Calculations on Y8Ge5Te (I-4) with r2SCAN+rVV10+SOC yield a DOS within ~0.4 eV of EF of 0.665 states/eV per atom. With GAM, we obtain for a slab cut parallel to the (0001) plane of Au2In3 (about 13 Å thick, with copper in place of the outermost indium) (remark: doubtful) a workfunction of 4.68 eV. Calculations on a neutral Ag vacancy (site 3 of 3) in Pd2Ag5 (C2/m) (28-atom cell, Ag-rich) with r2SCAN yield a defect formation energy of 1.11 eV. With optB86b-vdW, we obtain for a neutral Mg vacancy (5-fold site) in CaMg4Rh (Pmma) (24-atom supercell, referenced to the pure elements) (remark: doubtful: it includes the strain energy of another functional's geometry) a defect formation energy of 1.49 eV. With r2SCAN, we obtain for a neutral Ta vacancy in Ta2Nb5 (C2/m) (28-atom cell) a largest host-atom relaxation distance of 0.135 Å. Calculations on Sc4AlSeS2 (P2/m) with HSE06 yield a DOS within ~0.4 eV of EF of 0.322 states/eV per atom. Calculations on the (110) surface of IrNiCuAl (F-43m) (8.2 Å film) with BEEF-vdW (remark: doubtful: it includes the strain energy of another functional's geometry) yield a γ_surf of 1.89 J m-2. With PBEsol, we obtain for the (11-20) surface plane of PdAs2O6 (P-31m) (7.4 Å thick layer) a CBM depth below vacuum of 6.44 eV. Calculations on Sc2PBi (R3m) with r2SCAN yield a calculated energy gap of 0.00 eV. With HSE06, we obtain for Gd substituting for Sc (8-fold site) in Sc5Si3 (P63/mcm) (1 in 20) a DOS within ~0.4 eV of EF of 0.421 states/eV per atom, a near-EF spin polarization of 5.79 %, a total spin moment ms of the cell of 8.397 μB and a largest local magnetic moment (spin contribution) of 7.253 μB. With PBEsol, we obtain for Ag3AuSn (Cm) an elastic Debye temperature θD of 195.4 K. Calculations on Mn3CoSi (P213) with PET-OMat-S (machine-learned potential) yield a ΔHf of -0.30 eV per atom. Calculations on the (010) surface of Sr5CaO6 (C2/m) (10.8 Å film) with r2SCAN+D3(BJ) yield a CBM depth below vacuum of 0.92 eV. With TASK, we obtain for a 2D sheet of BiSe2 (C2/m) (2L) an ionization potential (IP) of 5.03 eV. With LDA, we obtain for Cu4TlIn3Te8 (C2) (remark: doubtful: it includes the strain energy of another functional's geometry) a ΔH_mix relative to CuInTe2 (I-42d) and CuTlTe2 (I-42d) of 0.643 meV/atom. Calculations on Si4CSn3 (Cm) with MACE-MPA-0 (machine-learned potential) yield a GH of 21.85 GPa, an E_VRH of 57.60 GPa, a Γ-point frequency of the computational cell's topmost phonon branch of 588.1 1/cm, a Poisson's ratio (Hill) of 0.318, a longitudinal wave velocity of the polycrystalline aggregate of 4.173 km/s and a transverse wave speed cT in a polycrystalline solid of 2.156 km/s. Calculations on Sc3MnNi2 (P4/mmm) with r2SCAN yield a DOS within ~0.2 eV of EF of 0.815 states/eV per atom, a near-EF spin polarization of -19.84 % and a largest local magnetic moment (spin contribution) of 3.788 μB. With r2SCAN+rVV10, we obtain for the (11-20) surface of Pd2Ni2AgIn5 (P3m1) (4.4 Å film) a γ_surf of 1.18 J m-2. With HSE06, we obtain for a neutral Se vacancy (site 4 of 7) in BaAl4Se7 (Pc) (24 atoms/cell) a calculated maximum gap around the Fermi energy of 2.806 eV and a calculated highest occupied to lowest unoccupied eigenvalue gap of 2.806 eV. With HISS, we obtain for the (100) surface plane of AgPbSeF (P4/nmm) (12.3 Å thick layer) a calculated energy gap of 2.40 eV. With r2SCAN, we obtain for Mn2FeCo (Pmm2) a DOS within ~0.4 eV of EF of 1.143 states/eV per atom. With HSEsol+SOC, we obtain for the (010) surface plane of Hf2CoSn (P21/m) (7.2 Å thick layer) (remark: doubtful: it includes the strain energy of another functional's geometry) a γ_surf of 1.87 J m-2. Calculations on a Cd substitutional on Ir in Sr4IrO6 (R-3c) (substitution level 1/4) with HSE06 (remark: doubtful: it includes the strain energy of another functional's geometry) yield an energy of substitution of 1.45 eV. Calculations on a 2D sheet of YInSe3 (P3m1) (3L) with LDA yield a calculated energy gap of 0.00 eV. With PBEsol, we obtain for Ca2LaTaO6 (C2/m) a bulk elastic modulus of 139 GPa. Calculations on Sb substituting for S (site 4 of 5) in Cd2Zn5S5Se2 (R3m) (1 in 15) with HSE06 (remark: doubtful: a hybrid seldom loses a moment, so this one has probably kept a false state from its start) yield a calculated maximum gap around the Fermi energy of 1.205 eV, a calculated highest occupied to lowest unoccupied eigenvalue gap of 0.000 eV, a total spin moment ms of the cell of 0.000 μB and a largest local magnetic moment (spin contribution) of 0.000 μB. Calculations on Al2S2Se (C2/m) with LDA (remark: doubtful: it includes the strain energy of another functional's geometry) yield a ΔHf of -1.04 eV per atom. With r2SCAN+D3(BJ), we obtain for an Ag substitutional on Zn in β-ZnC2O4 (substitution level 1/4) an energy of substitution of 3.56 eV. With MACE-MPA-0 (machine-learned potential), we obtain for TiVGe (Pnma) an atomic volume of 15.0 A^3/atom. With HSE06, we obtain for Cd3InAlO6 (R3m) a calculated maximum gap around the Fermi energy of 1.477 eV and a calculated highest occupied to lowest unoccupied eigenvalue gap of 1.477 eV. Calculations on a neutral Mg vacancy in CaMgF4 (C2/c) (24 atoms/cell) with HSE12s yield a calculated maximum gap around the Fermi energy of 7.148 eV, a calculated highest occupied to lowest unoccupied eigenvalue gap of 1.335 eV, a total spin moment ms of the cell of 2 μB and a largest local magnetic moment (spin contribution) of 0.912 μB. Calculations on an In substitutional on Mn (site 2 of 2) in MnSb2Te4 (P-1) (substitution level 1/4) with r2SCAN (remark: not the ground state; doubtful: the moment doesn't fit the electron count, so bands are partly filled on this k-mesh) yield a calculated highest occupied to lowest unoccupied eigenvalue gap of 0.000 eV.